Computed values

Crystal  Space group  Case  Method  Remark  Result
SnGaAg4  C2/m, No. 12  neutral Sn interstitial (Sn(i)), 24-atom supercell  r²SCAN+SOC  -  electronic DOS in a window of about ±0.4 eV centered on the Fermi energy 0.272 states/eV per atom
Zn2CuAg (11-20) surface  R-3m, No. 166  6.9 Å thin film  DFT (PBEsol)  doubtful  electronic DOS in a window of about ±0.2 eV centered on the Fermi energy 0.407 states/eV per atom
Mg5Zr4  -  (101) film, about 8 Å thick ({103} on the underlying tetragonal axes), with In for the outermost Mg  vdW-DF3-opt1  -  electronic DOS in a window of about ±0.2 eV centered on the Fermi energy 0.869 states/eV per atom
AgRbI2  I-4m2, No. 119  neutral Ag interstitial (Ag(i)), 36-atom supercell  r²SCAN+rVV10  doubtful: the moment doesn't fit the electron count, so bands are partly filled on this k-mesh  total spin magnetic moment of the cell 0.750 μB; maximum site-projected spin moment 0.158 μB
InSrBa2  P4mm, No. 99  -  HISS  -  electronic DOS in a window of about ±0.4 eV centered on the Fermi energy 0.982 states/eV per atom
Ti5Mg (11-20) surface  P-6m2, No. 187  7.3 Å thin film  DFT (PBEsol)  -  work function Φ 3.40 eV
CaMg5Sc4  P4/mmm  Lu substituting for Sc (next to 8 Mg and 6 Sc), 1 in 16  r²SCAN+SOC  -  ΔE_sub 0.01 eV
Bi2GaIn6  C2/m, No. 12  -  r2SCAN meta-GGA  -  V/N 27.5 Å^3/atom
Rh6MgSiAs3  P-6m2, No. 187  neutral antisite Si on the As sublattice (Si(As)), 33-atom supercell  DFT (PBEsol)  -  electronic DOS in a window of about ±0.4 eV centered on the Fermi energy 0.440 states/eV per atom
ordered Cs0.5Rb0.5MgSb  P4mm, No. 99  neutral Cs vacancy (V(Cs)), supercell size: 24 atoms, reference: pure elements  SevenNet-0+D3(BJ) (machine-learned potential)  -  energy of formation 1.45 eV
SnMgS2  Pmmm, No. 47  neutral S interstitial (S(i)), supercell size: 24 atoms, reference: pure elements  DFT (PBEsol)  -  energy of formation 1.25 eV
CaPdAgSi2  I-4m2  (100) surface, 8.4 Å film  HSE06 hybrid DFT  doubtful: it includes the strain energy of another functional's geometry  γ_surf 1.07 J/m²
ordered Cd0.2Hg0.8S0.2Se0.8  I-4m2, No. 119  -  DFT (PBEsol)  -  K_0 53 GPa
Pt5Pd2Zn  Pbam  -  PBEsol+DMFT  -  highest long-lived on-site d-electron moment in the paramagnetic (PM) phase 0.078 μB; largest instantaneous d-shell magnetic moment 0.738 μB
AgNaF2  R-3m, No. 166  substitutional Mg impurity at the Na site (Mg(Na)), substituted fraction x = 1/7  r2SCAN meta-GGA  -  ΔE_sub -1.79 eV
Mo3Ti5C2N2  C2, No. 5  substitutional P impurity at the C site (P(C)) (next to 3 Mo and 3 Ti), substituted fraction x = 1/6  DFT (PBEsol)  -  electronic DOS in a window of about ±0.4 eV centered on the Fermi energy 0.673 states/eV per atom